Computed values

amorphous Ga-Zn oxide (Ga:Zn = 1:1), Zn atom (bonded to 3 O and 1 H; to 4 O without the defect; 1.84 Å from the defect) at an O vacancy holding one H (charge -1; as H on metal; the missing O was bonded to 2 Ga and 2 Zn; nearest metals Ga at 1.7 Å, Zn at 2.1 Å, Ga at 2.3 Å, Zn at 2.4 Å and Zn at 2.8 Å) / HSE06 on r²SCAN geometries (remark: such values missed their lab check; a learned potential made the glass; it may ionize in a larger cell; metals trap two of the electrons) / quadrupole coupling C_Q of ⁶⁷Zn 27.5 MHz
amorphous oxide of Ga and Zn in the atomic ratio 2:1, Zn atom (bonded to 5 O at 1.97 to 2.13 Å), quenched sample no. 7, free of defects / r2SCAN meta-GGA (remark: such values missed their lab check; a learned potential made the glass) / quadrupole coupling C_Q of ⁶⁷Zn 17.0 MHz / field-gradient asymmetry η 0.38
glassy InGaZnO4, Zn atom (with a share of the trapped electrons; neighbours O at 1.94, 2.02 and 2.11 Å; nearest metal Ga at 2.58 Å; 1.56 Å from the defect) at an O vacancy with one H 2.3 Å away (charge -1; as H on metal; the missing O was bonded to 1 In and 2 Ga; the metals nearest to the vacant site are Ga at 1.5 Å, Zn at 1.6 Å, Zn at 2.3 Å, Ga at 2.5 Å and Ga at 3.0 Å) / HSE06 on r²SCAN geometries (remark: such values missed their lab check; a learned potential made the glass; metals trap two of the electrons, and in HSE06 such forms are almost never as stable as charge +1) / quadrupole coupling C_Q of ⁶⁷Zn -16.2 MHz / field-gradient asymmetry η 0.80
amorphous oxide of In and Zn in the atomic ratio 1:2, Zn atom (bonded to 4 O; 2.24 Å from the defect) at an O vacancy (charge +2; the missing O was bonded to 1 In and 3 Zn; nearest metals Zn at 1.6 Å, Zn at 2.2 Å, Zn at 2.2 Å, In at 3.2 Å and In at 3.3 Å) / HSE06 on r²SCAN geometries (remark: such values missed their lab check; a learned potential made the glass; includes a lasting rearrangement of the glass) / quadrupole coupling C_Q of ⁶⁷Zn 27.6 MHz
amorphous Ga-Zn oxide (Ga:Zn = 1:5), Zn atom (bonded to 4 O; 3.73 Å from the defect) at an O vacancy (charge 0; the missing O was bonded to 4 Zn; nearest metals Zn at 1.6 Å, Zn at 1.7 Å, Zn at 1.7 Å, Zn at 2.0 Å and Zn at 3.1 Å) / r2SCAN meta-GGA (remark: such values missed their lab check; a learned potential made the glass) / quadrupole coupling C_Q of ⁶⁷Zn 13.7 MHz / field-gradient asymmetry η 0.56
amorphous oxide of In and Zn in the atomic ratio 2:1, Zn atom (bonded to 4 O at 1.96 to 2.03 Å), quenched sample no. 8, free of defects / HSE06 on r²SCAN geometries (remark: such values missed their lab check; a learned potential made the glass) / quadrupole coupling C_Q of ⁶⁷Zn 12.1 MHz
amorphous oxide of In and Zn in the atomic ratio 1:3, Zn atom (bonded to 4 O; 3.43 Å from the defect) at an O vacancy with one H 3.7 Å away (charge -1; as H on metal; the missing O was bonded to 4 Zn; the metals nearest to the vacant site are Zn at 1.3 Å, Zn at 1.7 Å, Zn at 1.7 Å, Zn at 2.8 Å and In at 3.3 Å) / LAK on r²SCAN geometries (remark: such values missed their lab check; a learned potential made the glass; it may ionize in a larger cell; metals trap two of the electrons, and in HSE06 such forms are almost never as stable as charge +1; includes a lasting rearrangement of the glass) / quadrupole coupling C_Q of ⁶⁷Zn 27.3 MHz
amorphous In-Zn oxide (In:Zn = 5:1), Zn atom (bonded to 5 O; 3.48 Å from the defect) at an O vacancy holding two H (charge +2; as one H on metal and a hydroxyl; the missing O was bonded to 3 In; nearest metals In at 2.0 Å, In at 2.1 Å, In at 2.3 Å, Zn at 3.4 Å and In at 3.6 Å) / LAK on r²SCAN geometries (remark: such values missed their lab check; a learned potential made the glass) / quadrupole coupling C_Q of ⁶⁷Zn -18.1 MHz
amorphous 2:1:2 indium-gallium-zinc oxide, Zn atom (bonded to 4 O; 2.72 Å from the defect) at interstitial H (charge +1; as a hydroxyl; nearest metals Zn at 2.5 Å, In at 2.7 Å, Zn at 2.7 Å, In at 2.8 Å and In at 3.5 Å) / r2SCAN meta-GGA (remark: such values missed their lab check; a learned potential made the glass; includes a lasting rearrangement of the glass) / quadrupole coupling C_Q of ⁶⁷Zn 19.3 MHz / field-gradient asymmetry η 0.51
amorphous In-Ga-Zn oxide (In:Ga:Zn = 3:1:1), Zn atom (bonded to 4 O; 3.61 Å from the defect) (the higher in coupling of 2 such) at an O vacancy holding two H (charge +2; as one H on metal and a hydroxyl; the missing O was bonded to 3 In and 1 Zn; nearest metals In at 2.1 Å, In at 2.2 Å, Zn at 2.7 Å, In at 2.7 Å and Zn at 2.9 Å) / HSE06 on r²SCAN geometries (remark: such values missed their lab check; a learned potential made the glass) / quadrupole coupling C_Q of ⁶⁷Zn 14.3 MHz
amorphous In-Ga-Zn oxide (In:Ga:Zn = 1:3:6), Zn atom (bonded to 4 O; 3.09 Å from the defect) at an O vacancy (charge +2; the missing O was bonded to 2 Ga and 1 Zn; nearest metals Ga at 2.0 Å, Zn at 2.5 Å, Zn at 3.1 Å, Ga at 3.2 Å and Zn at 3.4 Å) / r2SCAN meta-GGA (remark: such values missed their lab check; a learned potential made the glass; includes a lasting rearrangement of the glass) / quadrupole coupling C_Q of ⁶⁷Zn -15.4 MHz / field-gradient asymmetry η 0.41
amorphous 5:1:6 indium-gallium-zinc oxide, Zn atom (bonded to 4 O at 1.92 to 2.03 Å), quenched sample no. 5, free of defects / HSE06 on r²SCAN geometries (remark: such values missed their lab check; a learned potential made the glass) / quadrupole coupling C_Q of ⁶⁷Zn 18.5 MHz